First-principles data

crystal & space group & case & theory & remark & result & lab value \\
\hline
yttrium indium iridium oxide (Y17InIr6O36) & P1 & - & r²SCANh & - & magnetic moment per atom 0.00 μB/atom & - \\
cesium scandium telluride (CsSc3Te4) & P63/mmc & - & r2SCAN meta-GGA & - & mass per unit volume 5.30 g cm⁻³; ΔE vs. competing phases 38 meV/atom; atomisation energy per atom 4.10 eV/atom; D(EF) 0.54 per eV per atom & - \\
manganese iron boride (Mn2Fe21B6) & Fm-3m & (1 1 1) facet & r2SCAN meta-GGA & on (111), next to Fe and Mn & E_ads(dissociated H2, adjacent fragments, r2SCAN) -1.38 eV & - \\
PbTe8Se7O32 & P1 & - & r²SCANh & - & calculated energy gap including spin-orbit interaction 2.84 eV; mass per unit volume 4.92 g cm⁻³; ΔE vs. competing phases 49 meV/atom & - \\
Y-Mg-Al compound YMgAl & P-62m & (11-21) facet & r2SCAN meta-GGA & - & energy of fluorine adsorption with the regularized-restored SCAN (r²SCAN) functional -3.163 eV & - \\
Ca5 Ge3 H1 & I4/mcm & - & r2SCAN meta-GGA & - & bulk modulus B0 46 GPa & - \\
β-Lu2Si2O7 & - & - & r²SCAN+rVV10 & - & mass per unit volume 6.25 g cm⁻³; ΔE vs. competing phases -20 meV/atom; atomisation energy per atom 7.02 eV/atom & density = 6.23 g/cm³ (thortveitite type, monoclinic) \\
In1 O28 Si8 Ti7 & C2 & - & r²SCAN+U & - & V/N 11.2 Å3/atom & - \\
Ta2N & P-31m & - & DFT (PBEsol) & - & mass per unit volume 15.89 g cm⁻³; ΔE vs. competing phases -145 meV/atom; D(EF) 0.32 per eV per atom & Ta2N (hexagonal): density = 15.8 g/cm³ \\
Y2ScN3 & P-3m1 & neutral N vacancy, N-rich & r2SCAN meta-GGA & - & E_f 2.74 eV & - \\
Pr-Pt-Cu compound PrPt3Cu2 & P6/mmm & (21-31) facet & r2SCAN meta-GGA & - & γ_surf 1.64 J/m² & - \\
titanium vanadium silicide (Ti3V2Si3) & P63/mcm & (10-11) facet & r2SCAN meta-GGA & - & vacuum work function 3.73 eV & - \\